Computed values

Within GLLB-SC, ordered Ga0.5Al0.5Sb (R3m) (pressurized to 0.5 GPa) is found to have a calculated band gap of 0.52 eV.
Within HSE03, ZrSiC2 (P6_3mc) is found to have a calculated band gap of 1.15 eV.